DFT results

* In₂CuAu (Amm2): DFT (LDA) electronic density of states near the Fermi level (within about 0.2 eV) 0.330 states/eV per atom
* VTe₂ (P6₃mc): rVV10+SOC electronic density of states near the Fermi level (within about 0.2 eV) 0.899 states/eV per atom, largest local magnetic moment (spin contribution) 1.299 μB, largest orbital moment magnitude on any atom 0.039 μB
* NbNi2 (Immm), +3.6% biaxial strain in the (001) plane, other dimensions held: DFT (r2SCAN) electronic density of states near the Fermi level (within about 0.2 eV) 0.725 states/eV per atom, average Fermi velocity 3.539 10⁵ m/s, strain energy per atom 45.27 meV atom⁻¹, half-trace of the in-plane stress tensor (compression negative) 14.40 GPa
* TaTi₃Ge₂ (I4mm): WC electronic density of states near the Fermi level (within about 0.2 eV) 0.761 states/eV per atom
* Mg₂Au₃Sb (P3̄m1): DFT (r2SCAN) electronic density of states near the Fermi level (within about 0.2 eV) 0.279 states/eV per atom, direction-averaged Drude plasma frequency 6.461 eV, ħω_p,ab 5.923 eV, unscreened plasma frequency along c 7.421 eV, orientation-averaged ρλ product 12.82 10⁻¹⁶ Ω m², ab-plane ρ × λ 14.71 10⁻¹⁶ Ω m²
* Fe₅Al₂ (R3̄m): DFT (r2SCAN) electronic density of states near the Fermi level (within about 0.2 eV) 0.644 states/eV per atom, spin polarization near EF -46.65 %, largest local magnetic moment (spin contribution) 2.690 μB
* ordered Nb₀.₂₅Ta₀.₇₅ (P4₂/mmc): DFT (PBEsol) electronic density of states near the Fermi level (within about 0.2 eV) 1.072 states/eV per atom, arithmetic mean of the Voigt and Reuss shear moduli 53.92 GPa, Hill-averaged Young's modulus 148.3 GPa, elastic stiffness coefficient c11 297.5 GPa, elastic stiffness coefficient c12 137.2 GPa, elastic stiffness coefficient c13 161.6 GPa
* CsCl-type CoSi (Pm3̄m), +6.75% shear strain between [001] and [110]: DFT (LDA) electronic density of states near the Fermi level (within about 0.2 eV) 0.999 states/eV per atom, average Fermi velocity 2.548 10⁵ m/s, spin polarization near EF -24.87 %, largest local magnetic moment (spin contribution) 0.182 μB, strain energy per atom 12.57 meV atom⁻¹, shearing stress 6.218 GPa
* SrZn₃Si (I4mm): LAK (remark: doubtful) electronic density of states near the Fermi level (within about 0.2 eV) 0.280 states/eV per atom
* NbTaV (Imma), +3% shear strain between [100] and [001]: DFT (LDA) electronic density of states near the Fermi level (within about 0.2 eV) 1.300 states/eV per atom
* Ca₂Au (Cmce), +1% uniaxial strain along [100], other dimensions held: DFT (r2SCAN) electronic density of states near the Fermi level (within about 0.2 eV) 0.743 states/eV per atom
* Ti2AlCu (P4/mmm): DFT (LDA) electronic density of states near the Fermi level (within about 0.2 eV) 1.177 states/eV per atom, average Fermi velocity 2.963 10⁵ m/s
* B2 CoFe (Pm3̄m), -3% biaxial strain in the (111) plane: DFT (r2SCAN) electronic density of states near the Fermi level (within about 0.2 eV) 0.391 states/eV per atom, average Fermi velocity 5.936 10⁵ m/s, spin polarization near EF -34.56 %, largest local magnetic moment (spin contribution) 3.046 μB, strain energy per atom 31.21 meV atom⁻¹, half-trace of the in-plane stress tensor (compression negative) -15.12 GPa; vs lab value: unstrained CoFe (Pm-3m): ordered moment = 2.9 μB (for Fe)
* 1T-NbSe₂ (P3̄m1), at 2 GPa: GFN1-xTB (tight binding) electronic density of states near the Fermi level (within about 0.2 eV) 1.168 states/eV per atom, average Fermi velocity 2.202 10⁵ m/s
* Sn (Pm-3n): mBEEF electronic density of states near the Fermi level (within about 0.2 eV) 0.557 states/eV per atom
* PbGe9 (Cm): r²SCAN+rVV10 electronic density of states near the Fermi level (within about 0.2 eV) 0.029 states/eV per atom
* PdAuO₂ (P6₃/mmc): optPBE-vdW electronic density of states near the Fermi level (within about 0.2 eV) 0.728 states/eV per atom
* Al₈In (I4/mmm): DFT (LDA) (remark: doubtful) electronic density of states near the Fermi level (within about 0.2 eV) 0.385 states/eV per atom
* Au₃Ag₂ (C2/m): MGGAC electronic density of states near the Fermi level (within about 0.2 eV) 0.246 states/eV per atom
* GdIr (P6₃/mmc): DFT (PBEsol) electronic density of states near the Fermi level (within about 0.2 eV) 0.759 states/eV per atom, average Fermi velocity 3.633 10⁵ m/s, spin polarization near EF 21.39 %, arithmetic mean of the Voigt and Reuss shear moduli 32.42 GPa, Hill-averaged Young's modulus 88.63 GPa, elastic stiffness coefficient c11 139.5 GPa
* ScGaAl (Pmma): v2-sregTM electronic density of states near the Fermi level (within about 0.2 eV) 0.385 states/eV per atom
* CaPtP (P6̄m2): HSE12s electronic density of states near the Fermi level (within about 0.2 eV) 0.325 states/eV per atom, average Fermi velocity 8.419 10⁵ m/s
* PrAuSn (P63mc), on the lattice of PrAuGe: hybrid DFT (HSE06) electronic density of states near the Fermi level (within about 0.2 eV) 0.132 states/eV per atom, spin polarization near EF 63.82 %, largest local magnetic moment (spin contribution) 1.996 μB
* PtNO₂F₆ (Cmmm): rVV10 electronic density of states near the Fermi level (within about 0.2 eV) 0.675 states/eV per atom, spin polarization near EF -78.70 %, largest local magnetic moment (spin contribution) 0.406 μB